DFT results

DFT-LDA predicts that Ta2NbN3(10-10) in #190 (film thickness 13.6 Å) has a calculated band gap of 0.0 eV.
PW91 predicts that TaWMo2(010) in #35 (film thickness 11.4 Å) has a work function φ of 4.6 eV.
r²SCAN gives ordered Sn0.5Ge0.5O2 in #65 a lattice parameter along the a axis of 6.437 angstrom, a cell length b of 6.552 angstrom, a cell parameter along the c axis of 3.050 angstrom, a density ρ of 6.592 g/cm³, a ⟨dNN⟩ of 1.924 angstrom and a mean Ge–neighbor distance (6 nearest neighbors) of 1.920 angstrom.
PBE+D3(BJ) predicts that Hf3S3Te2Se in #157 has an average volume per atom of 25 A^3/atom.